Simulation summary

| Compound | Symmetry | Case | Method | Work function Φ [eV] | experimental value |
|---|---|---|---|---|---|
| Bi$_{8}$Se$_{3}$ | R$\bar{3}$m | (01$\bar{1}$2) face, outermost layer Bi, subsurface Se and Bi | r2SCAN+rVV10 | 4.2 | - |
| SnAu$_{2}$Mg$_{3}$ | P4/mmm | (001) face, outermost layer Sn, subsurface Mg | r2SCAN meta-GGA | 4.4 | - |
| Sn$_{2}$Te$_{5}$ | C2/m | (20$\bar{1}$) face, outermost layer Te, subsurface Te and Sn | r2SCAN+rVV10 | 4.8 | - |
| NbSnSe$_{2}$ | P6$_{3}$/mmc | (10$\bar{1}$1) face, outermost layer Sn, subsurface Se | r2SCAN meta-GGA | 4.3 | - |
| C15 Fe$_{2}$Zr | - | (110) face, outermost layer ZrFe, subsurface Fe | r2SCAN meta-GGA | 3.8 | - |
| Eu2Os3B5 | C2 | (100) surface, ending in Eu over B | r2SCAN meta-GGA | 3.0 | - |
| Zn$_{2}$Ta$_{3}$N | P4$_{1}$32 | (111) face, outermost layer 3 Ta, subsurface 3 Zn | r2SCAN meta-GGA | 4.1 | - |
| CaLaPtCu | Amm2 | (011) surface, ending in half a plane of La over Ca | r2SCAN meta-GGA | 2.7 | - |
| In$_{4}$CuEu | Cmcm | (112) face, outermost layer In, subsurface Cu | r2SCAN meta-GGA | 3.9 | - |
| Sn$_{7}$Ir$_{5}$ | I4mm | (110) face, outermost layer IrSn$_{3}$, subsurface 2 Ir | r2SCAN meta-GGA | 4.2 | - |
| Al$_{2}$Ca$_{6}$O | C2/m | (001) face, outermost layer Ca, subsurface Al | r2SCAN meta-GGA | 3.4 | - |
| hafnium metal (Hf) | P6$_{3}$/mmc | (10$\bar{1}$0) face, outermost layer Hf, subsurface 2 Hf | r2SCAN meta-GGA | 4.1 | Hf (Im-3m): work function = 3.53 eV (above the allotropic transition point) |